{"formula": "first transition state for Si-N bond cleavage in the silicon nitride cluster model Si(NH₂)₃-NH₂ by H₃PO₄ in water", "case": "1 further explicit water, etchant at 1 mol/L, associative path; at this point: Si-O forms and H transfer", "xc": "B3LYP-D4/C-PCM", "Si–N distance to the leaving group [Å]": 1.863, "absolute value of the imaginary frequency [cm^-1]": 51, "forming Si–O bond distance [Å]": 3.040, "angle between the incoming and leaving groups at the reaction center [°]": 166}
{"formula": "seventh intermediate in the aqueous cleavage of the Si-N bond of Si(NH2)2F-N(SiH3)2 (a cluster model of silicon nitride) by water (helped by NH3)", "case": "3 further explicit waters, etchant at 1 mol/L, associative path; at this point: adduct", "xc": "B3LYP-D4/C-PCM", "Si–N distance to the leaving group [Å]": 2.099}
{"formula": "the fourth transition state in the aqueous cleavage of the Si-N bond of Si(SiH3)2(NH2)-NHSiH3 (a cluster model of silicon-rich nitride) by HF2⁻", "case": "3 further explicit waters, etchant at 1 mol/L, associative path; at this point: H transfer", "xc": "B3LYP-D4/C-PCM", "Si–N distance to the leaving group [Å]": 2.069, "absolute value of the imaginary frequency [cm^-1]": 991}
{"formula": "fourth transition state in the aqueous cleavage of the Si-N bond of SiF3-NHSi(CH3)3 (a cluster model of SiCN) by water (helped by H3PO4)", "case": "3 further explicit waters, etchant at 1 mol/L, associative path; at this point: Si-O breaks and 2 H transfers", "xc": "B3LYP-D4/C-PCM", "Si–N distance to the leaving group [Å]": 1.911, "absolute value of the imaginary frequency [cm^-1]": 555}
{"formula": "aqueous HF + H₃O⁺ + Si(OH)₃-N(CH₃)SiH₃ (SiCN cluster model), intermediate of Si-N bond cleavage", "case": "3 further explicit waters, etchant at 1 mol/L, its parts already together, associative path; at this point: adduct", "xc": "B3LYP-D4/C-PCM", "Si–N distance to the leaving group [Å]": 1.981, "new Si–F bond length [Å]": 1.704, "angle of the new bond relative to the bond to the leaving group [°]": 178}
{"formula": "second reaction intermediate for cleavage of the Si–N bond in Si(NH₂)₂(OH)-N(SiH₃)₂ (silicon nitride cluster model) by H₂F₃⁻ in aqueous solution", "case": "3 further explicit waters, etchant at 1 mol/L, associative path; at this point: adduct", "xc": "B3LYP-D4/C-PCM", "Si–N distance to the leaving group [Å]": 1.743, "new Si–F bond length [Å]": 1.649, "angle of the new bond relative to the bond to the leaving group [°]": 113}
{"formula": "TS1 for aqueous OH⁻/N(CH₃)₄⁺ cleavage of the Si-N bond in the silicon nitride cluster SiH(OH)₂-NHSiH₃", "case": "3 further explicit waters, etchant at 1 mol/L, its parts already together, associative path; at this point: Si-O forms", "xc": "B3LYP-D4/C-PCM", "Si–N distance to the leaving group [Å]": 1.722, "absolute value of the imaginary frequency [cm^-1]": 82, "forming Si–O bond distance [Å]": 2.629, "angle between the incoming and leaving groups at the reaction center [°]": 78}
{"formula": "intermediate for Si-N bond breaking in aqueous H₃PO₄ etching of SiCN (cluster model Si(OH)₃-N(CH₃)SiH₃)", "case": "3 further explicit waters, etchant at 1 mol/L, associative path; at this point: adduct", "xc": "B3LYP-D4/C-PCM", "Si–N distance to the leaving group [Å]": 2.025}
{"formula": "TS1 in water for F⁻ breaking the Si-N bond of the silicon nitride model cluster Si(OH)₃-NH₂", "case": "6 further explicit waters, etchant at 1 mol/L, associative path; at this point: Si-F forms", "xc": "B3LYP-D4/C-PCM", "Si–N distance to the leaving group [Å]": 1.895, "absolute value of the imaginary frequency [cm^-1]": 187, "forming Si–F bond distance [Å]": 2.327, "angle between the incoming and leaving groups at the reaction center [°]": 168}
{"formula": "the intermediate in the aqueous cleavage of the Si-N bond of Si(NHSiH3)(NH2)2-NH2 (a cluster model of silicon nitride) by HF2⁻ with NH4⁺", "case": "3 further explicit waters, etchant at 1 mol/L, its parts already together, associative path; at this point: adduct", "xc": "B3LYP-D4/C-PCM", "Si–N distance to the leaving group [Å]": 2.001, "new Si–F bond length [Å]": 1.728, "angle of the new bond relative to the bond to the leaving group [°]": 178}
{"formula": "INT1 for F⁻-mediated Si–N bond cleavage in Si(OH)₃–NHSiH₃ (silicon nitride cluster model) in water", "case": "6 further explicit waters, etchant at 1 mol/L, associative path; at this point: adduct", "xc": "B3LYP-D4/C-PCM", "Si–N distance to the leaving group [Å]": 1.736, "new Si–F bond length [Å]": 1.783, "angle of the new bond relative to the bond to the leaving group [°]": 88}
{"formula": "third intermediate in the aqueous cleavage of the Si-N bond of SiF3-NHCH3 (a cluster model of SiCN) by water (helped by H3PO4)", "case": "3 further explicit waters, etchant at 1 mol/L, associative path; at this point: adduct", "xc": "B3LYP-D4/C-PCM", "Si–N distance to the leaving group [Å]": 1.922}
{"formula": "transition state 3 for aqueous-phase rupture of the Si–N bond by H₃PO₄ in a Si(NH₂)₂(OH)-NHSiH₃ cluster representing silicon nitride", "case": "1 further explicit water, etchant at 1 mol/L, associative path; at this point: H transfer", "xc": "B3LYP-D4/C-PCM", "Si–N distance to the leaving group [Å]": 1.814, "absolute value of the imaginary frequency [cm^-1]": 957}
{"formula": "fourth intermediate in the aqueous cleavage of the Si-N bond of Si(NH2)F2-N(SiH3)2 (a cluster model of silicon nitride) by H2PO4⁻", "case": "3 further explicit waters, etchant at 1 mol/L, associative path; at this point: adduct", "xc": "B3LYP-D4/C-PCM", "Si–N distance to the leaving group [Å]": 1.825}